Q: What does DFT (r2SCAN) give for C_i at an asymmetric Σ27 GB in bcc W ((1 -4 1)/(-11 -4 5), 35.4°) (site no. 26 of 77 in order of increasing energy from a machine-learning potential, 0.78 solutes per nm²)?
A: The minimum C–W separation is 2.05 Å, the Bader charge q_B of the C impurity is -1.50 e and the V_Voronoi(C solute) is 11.1 Å³.